Rb₃K₂AgSb₂ [R3̄m], point defect V(Rb) (q = 0) (next to 6 K, 2 Rb and 6 Sb), 32-atom cell
functional: PBEsol
net spin magnetisation per cell: 0.996 Bohr magnetons
highest spin moment of any atom: 0.039 Bohr magnetons

MgCd₅S₂Te₄ [P3m1], point defect P(Te) (site 3 of 4), 1 in 12
functional: r2SCAN
remark: doubtful
net spin magnetisation per cell: 0.145 Bohr magnetons
highest spin moment of any atom: 0.058 Bohr magnetons

Tl2Cr2PbO8 [R-3m], neutral Cr-on-Tl antisite, 26-atom cell
functional: r2SCAN+rVV10
net spin magnetisation per cell: 5 Bohr magnetons
highest spin moment of any atom: 2.299 Bohr magnetons

RuRhCo [P3m1], Pd substituting for Rh, 1 in 9
functional: PBEsol
remark: doubtful
net spin magnetisation per cell: 13.91 Bohr magnetons